Calculated properties

Si(001)-(2×1):Cl surface, apart from the reacting sites, reaction GeH4(g) → GeH3* + H* (dissociative adsorption) at the two atoms of one dimer (bare Si and bare Si), 2.36 nm² cell by HSE06-D3(BJ)//r2SCAN+rVV10 (remark: not checked against measurements) -> adsorption energy before reaction (negative if bound) -0.73 eV, reaction energy from separated reactants to product -2.64 eV
hydroxylated α-cristobalite SiO₂(101) with 4.9 single silanols per nm², reaction O-SiMe2(NMe2)* + H2O2 → O-SiMe(NMe2)(OMe)* + H2O (oxidant's insertion; following O-H* + SiMe2(NMe2)2 → O-SiMe2(NMe2)* + HNMe2; the grafted Si is bonded to one O of the surface), 1.63 nm² cell by ωB97M-V//r2SCAN+rVV10 with a CCSD(T) cluster correction (remark: not checked against measurements) -> adsorption energy before reaction (negative if bound) -0.65 eV, E_rxn (separated products vs. separated reactants) -3.71 eV, product-complex energy relative to the separated reactants (products adsorbed, not yet desorbed) -4.43 eV, desorption energy of the gaseous product 0.72 eV